Computed values

monoclinic hafnium dioxide, Hf-site P, charge 0, spin 1/2, about C1 symmetry, nucleus: O with 3 Hf at 2.09 to 2.16 Å, 2.65 Å from the atom with the most spin by hybrid DFT (HSE06) (remark: this charge is never the stable one) → net p spin on the atom (in its PAW sphere) 0.031 electrons
rutile titania, Ti-site Fe, charge +2, spin 2, about Cs symmetry, nucleus: O with 1 Fe at 1.85 Å and 2 Ti at 1.97 to 1.99 Å, 1.85 Å from the atom with the most spin by hybrid DFT (HSE06) → net p spin on the atom (in its PAW sphere) -0.037 electrons
α-quartz SiO2 [P3221], C on Si's site next to a vacancy of O, charge +1, spin 1/2, about C1 symmetry, nucleus: O with 2 Si at 1.62 Å, 1.62 Å from the atom with the most spin, the lower in isotropic coupling's size of 2 such by hybrid DFT (HSE06) (remark: this charge is never the stable one) → net p spin on the atom (in its PAW sphere) 0.031 electrons
β-trisilicon tetranitride [P63/m, No. 176], Mg–O defect pair (Mg_Si–O_N), charge 0, spin 1/2, on the N site with 3 Si at a mean 1.74 Å, about C1 symmetry, nucleus: N with 3 Si at 1.74 to 1.76 Å, 2.79 Å from the atom with the most spin by hybrid DFT (HSE06) → net p spin on the atom (in its PAW sphere) 0.058 electrons
alpha-Al2O3 [R-3c], Mg on Al's site next to a vacancy of Al, charge -1, spin 1/2, about C1 symmetry, nucleus: O with 4 Al at 1.85 to 2.08 Å, 2.28 Å from the atom with the most spin by hybrid DFT (HSE06) (remark: the ground state is unsure) → net p spin on the atom (in its PAW sphere) 0.123 electrons
wurtzite ZnO [P63mc], N on O's site next to a vacancy of Zn, charge +1, spin 1, about C1 symmetry, nucleus: O with 4 Zn at 1.93 to 1.99 Å, 3.38 Å from the atom with the most spin by hybrid DFT (HSE06) → net p spin on the atom (in its PAW sphere) 0.011 electrons
monoclinic HfZrO4 (hafnium zirconate) [Pc, No. 7], Al–vacancy defect pair (Al_Hf–V_O), polar orthorhombic phase, Hf and Zr in alternate (001) planes, charge 0, spin 1/2, on the O site with 2 Hf and 2 Zr at a mean 2.19 Å, about C1 symmetry, nucleus: O with 2 Zr at 2.04 to 2.12 Å and 1 Hf at 2.14 Å, 5.13 Å from the atom with the most spin by hybrid DFT (HSE06) → net p spin on the atom (in its PAW sphere) 0.007 electrons
orthorhombic Si2N2O (disilicon dinitride oxide) [Cmc21, No. 36], Si-site Zn, charge +1, spin 3/2, about C1 symmetry, nucleus: N with 2 Si at 1.74 to 1.75 Å and 1 Zn at 1.92 Å, 3.02 Å from the atom with the most spin by hybrid DFT (HSE06) (remark: not fully relaxed) → net p spin on the atom (in its PAW sphere) 0.510 electrons
alpha-quartz germanium oxide [P3121, No. 152], oxygen divacancy (V_O–V_O), charge -1, spin 1/2, about C2 symmetry, nucleus: O with 2 Ge at 1.72 to 1.81 Å, 4.15 Å from the atom with the most spin, mean of 2 alike by hybrid DFT (HSE06) → net p spin on the atom (in its PAW sphere) 0.040 electrons
monoclinic InGaZnO4 (indium gallium zinc oxide) [P2/m, No. 10], W–vacancy defect pair (W_In–V_Ga), Ga and Zn ordered in rows, charge +2, spin 1, on the In site with 6 O at a mean 2.19 Å, about C1 symmetry, nucleus: O with 2 Zn at 1.96 to 1.97 Å and 1 Ga at 2.16 Å, with the most spin by hybrid DFT (HSE06) → net p spin on the atom (in its PAW sphere) 0.699 electrons
monoclinic gallia, Si–O defect pair (Si_Ga–O_i), charge 0, spin 1/2, on the Ga site with 4 O at a mean 1.84 Å, about C1 symmetry, nucleus: O with 1 Si at 1.70 Å, part of the defect and with the most spin by hybrid DFT (HSE06) (remark: this charge is never the stable one) → net p spin on the atom (in its PAW sphere) 0.586 electrons
GaN (gallium(III) nitride), Ga-site Mn, charge 0, spin 2, about C3v symmetry, nucleus: N with 3 Ga at 1.92 to 1.96 Å and 1 Mn at 2.00 Å, 2.0 Å from the atom with the most spin, mean of 3 alike by hybrid DFT (HSE06) → net p spin on the atom (in its PAW sphere) 0.015 electrons